Simulation summary

With r2SCAN, we obtain for m-phase ZrO2 (P21/c) with a cerium content of 12.5% of all cations (clamped to the polar phase's (001) plane at 0% biaxial strain, in its own lowest orientation, one quasi-random Zr28Ce4O64 cell) (remark: not checked against measurements) an energy relative to the polar Pca21 film of -16.6 meV per formula unit.
With r2SCAN, we obtain for antipolar orthorhombic (Pbca) ZrO2 with Ga on 6.25% of the cation sites and compensating vacancies on 1.56% of the O sites (clamped to the polar phase's (001) plane at -3% biaxial strain, in its own lowest orientation, one quasi-random Zr30Ga2O63 cell) (remark: not checked against measurements) an energy relative to the polar Pca21 film of -56.4 meV per formula unit.
With HSE06 on r2SCAN+rVV10 geometries, we obtain for vacancy-compensated In-doped ZrO2 (monoclinic, P21/c) with 6.25% In on cation sites and 1.56% vacancies on O sites (clamped to the polar phase's (001) plane at 0% biaxial strain, in its own lowest orientation, one quasi-random Zr30In2O63 cell) (remark: not checked against measurements) an energy relative to the polar Pca21 film of -50.5 meV per formula unit.
With LDA, we obtain for HfO2, polar orthorhombic Pca21 structure, O sublattice 3.12% vacant with no charge compensation (clamped to the polar phase's (111) plane at +2% biaxial strain, in its own lowest orientation, Hf32O62 cell) (remark: not checked against measurements) an energy relative to the polar Pca21 film of 0.0 meV per formula unit.
With r2SCAN, we obtain for La-substituted polar orthorhombic ZrO2 with La on 6.25% of cation sites and 1.56% of the O sites vacant to compensate it (clamped to the polar phase's (001) plane at -3% biaxial strain, in its own lowest orientation, one quasi-random Zr30La2O63 cell) (remark: not checked against measurements) an energy relative to the polar Pca21 film of -53.4 meV per formula unit.
With r2SCAN+rVV10, we obtain for the antipolar Pbca phase of HfO2 with Y and Ta substituted on 6.25% and 6.25% of the cation sites, respectively (clamped to the polar phase's (001) plane at -2% biaxial strain, in its own lowest orientation, one quasi-random Hf28Y2Ta2O64 cell) (remark: not checked against measurements) an energy relative to the polar Pca21 film of -49.4 meV per formula unit.
With r2SCAN+rVV10, we obtain for t-Hf0.5Zr0.5O2:Ba (P42/nmc) with 3.12% Ba on the cation sublattice and 1.56% charge-compensating V_O on the O sublattice (clamped to the polar phase's (001) plane at +1% biaxial strain, in its own lowest orientation, one quasi-random Zr16Hf15BaO63 cell) (remark: this method missed its lab check; the tetragonal cell is distorted, and is tetragonal only on average) an energy relative to the polar Pca21 film of 62.1 meV per formula unit.
With PBEsol, we obtain for P21/c HfO2 with 6.25% of the cations replaced by La and 6.25% by Nb (clamped to the polar phase's (001) plane at -2% biaxial strain, in its own lowest orientation, one quasi-random Hf28La2Nb2O64 cell) (remark: not checked against measurements) an energy relative to the polar Pca21 film of -28.4 meV per formula unit.
Calculations on t-Hf0.5Zr0.5O2:Sr (P42/nmc) with 6.25% Sr on the cation sublattice and 3.12% charge-compensating V_O on the O sublattice (clamped to the polar phase's (001) plane at -2% biaxial strain, in its own lowest orientation, one quasi-random Hf15Zr15Sr2O62 cell) with PBEsol (remark: the same calculation in r2SCAN+rVV10 missed its lab check; the tetragonal cell is distorted, and is tetragonal only on average) yield an energy relative to the polar Pca21 film of -22.7 meV per formula unit.
Calculations on Nd:HfO2 in the antipolar Pbca phase, 6.25 cation% Nd, with compensating V_O on 1.56% of O sites (clamped to the polar phase's (001) plane at -2% biaxial strain, in its own lowest orientation, one quasi-random Hf30Nd2O63 cell) with LDA (remark: not checked against measurements) yield an energy relative to the polar Pca21 film of -42.0 meV per formula unit.
Calculations on ZrO2 in the tetragonal P42/nmc phase (clamped to the polar phase's (011) plane at -2% biaxial strain, in its own lowest orientation) with r2SCAN (remark: the same calculation in r2SCAN+rVV10 missed its lab check) yield an energy relative to the polar Pca21 film of 15.4 meV per formula unit.
Calculations on polar Pca2₁ Hf0.5Zr0.5O2 with cation-site fractions of 6.25% Al and 6.25% Ta (clamped to the polar phase's (001) plane at 0% biaxial strain, in its own lowest orientation, one quasi-random Hf14Zr14Al2Ta2O64 cell) with HSE06 on r2SCAN+rVV10 geometries (remark: not checked against measurements) yield an energy relative to the polar Pca21 film of 0.0 meV per formula unit.